DFT results

- WZnO<sub>4</sub> (#215), (100) facet: DFT-r2SCAN surface energy 0.68 J/m2
- BaSnN2 (R-3m): r2SCAN+rVV10 formation energy -0.30 eV/atom
- ScOF (Pmmn): r2SCAN+rVV10 magnetic moment 0.00 μB/atom
- Ga<sub>2</sub>MgLuSrS<sub>6</sub>F (#149): a fit to the RPA's screening (on r2SCAN's bands) inverse range of the screening 1.25 Å⁻¹
- AlNbN2 (P63mc): DFT-r2SCAN bulk modulus 257 GPa
- SnAl<sub>4</sub>CaSi<sub>4</sub>O<sub>16</sub> (#147): DFT-HSE06 computed band gap 5.19 eV
- Al<sub>3</sub>Y<sub>4</sub>Sr<sub>4</sub>Ba<sub>4</sub>SiO<sub>17</sub>N<sub>2</sub>F (#8): DFT-HSE06 computed band gap 3.75 eV
- IrZr (#221): DFT-r2SCAN magnetic moment 0.00 μB/atom
- RuPaY<sub>2</sub> (#62): DFT-r2SCAN largest atomic moment 0.30 μB, magnetisation 0.12 T, size of the spin polarisation at Fermi level 33 %
- Al<sub>2</sub>NiO (#119), (001) facet, NSP calculation: DFT-r2SCAN surface energy 0.07 J/m2
- ZnRb<sub>2</sub>O<sub>2</sub> (#72): DFT-HSE06 computed least direct gap 3.58 eV, computed band gap with spin-orbit coupling 3.57 eV
- SnAl<sub>2</sub>Te (#122): HSEsol magnetic moment 0.00 μB/atom
- Ba<sub>2</sub>SiS<sub>3</sub>F<sub>2</sub> (#62): r2SCAN+rVV10 density 4.09 g/cm³, energy above competing phases 17 meV/atom, cohesive energy 5.14 eV/atom
- Ca2YN2 (R-3m): r2SCAN+rVV10 bulk modulus 58 GPa
- Co<sub>4</sub>MnTh (#216): DFT-r2SCAN largest atomic moment 3.95 μB, magnetisation 1.24 T, size of the spin polarisation at Fermi level 82 %
- Nb3Ga2 (P4/mbm): DFT-r2SCAN shear modulus 106 GPa, Young's modulus 267 GPa